First-principles data

[r²SCAN] MgCd3O4 (space group P-43m), self-trapped hole: stabilisation energy of the self-trapped state = 0.08 eV, level position above the VBM = 0.46 eV, structural distortion energy ΔE_dist = 0.38 eV
[r²SCAN] monoclinic CsAu2F7 (space group C2/c, No. 15), small hole polaron: stabilisation energy of the self-trapped state = 0.80 eV, level position above the VBM = 1.92 eV, structural distortion energy ΔE_dist = 1.12 eV, migration barrier = 0.35 eV
[r²SCAN] triclinic Pb5Ti5O14 (space group P1, No. 1), electron self-trapping: stabilisation energy of the self-trapped state = 0.10 eV, trap level below the conduction band edge = 0.52 eV, structural distortion energy ΔE_dist = 0.42 eV
[r²SCAN] hexagonal Ca(OH)Cl (space group P63mc, No. 186), electron self-trapping: stabilisation energy of the self-trapped state = 0.22 eV, trap level below the conduction band edge = 1.65 eV, structural distortion energy ΔE_dist = 1.43 eV
[r²SCAN+rVV10] orthorhombic CdZn4Te4S (space group Imm2, No. 44), electron self-trapping (remark: no self-trapped carrier was found): stabilisation energy of the self-trapped state = 0.00 eV
[r²SCAN] Y2SiO5 (space group P21/c), self-trapped hole: stabilisation energy of the self-trapped state = 0.96 eV, level position above the VBM = 2.60 eV, structural distortion energy ΔE_dist = 1.64 eV
[r²SCAN] tetragonal Sr3GeO5 (space group P4/ncc, No. 130), small hole polaron: stabilisation energy of the self-trapped state = 0.84 eV, level position above the VBM = 1.94 eV, structural distortion energy ΔE_dist = 1.10 eV, migration barrier = 0.22 eV
[r²SCAN] monoclinic LaBiO4 (space group C2/c, No. 15), small hole polaron: stabilisation energy of the self-trapped state = 0.57 eV, level position above the VBM = 1.51 eV, structural distortion energy ΔE_dist = 0.94 eV
[r²SCAN] wurtzite GaP (space group P63mc), self-trapped hole (remark: no self-trapped carrier was found): stabilisation energy of the self-trapped state = 0.00 eV
[r²SCAN] BaSr4Au2O8 (space group I4/mmm), self-trapped hole: stabilisation energy of the self-trapped state = 0.27 eV, level position above the VBM = 0.96 eV, structural distortion energy ΔE_dist = 0.69 eV, migration barrier = 0.10 eV
[r²SCAN] Cu2CdGeSe3S (space group Cm), self-trapped electron (remark: no self-trapped carrier was found): stabilisation energy of the self-trapped state = 0.00 eV
[r²SCAN] tetragonal SrCrO4 (space group I41/a, No. 88), electron self-trapping: stabilisation energy of the self-trapped state = 0.63 eV, trap level below the conduction band edge = 1.50 eV, structural distortion energy ΔE_dist = 0.87 eV, migration barrier = 0.27 eV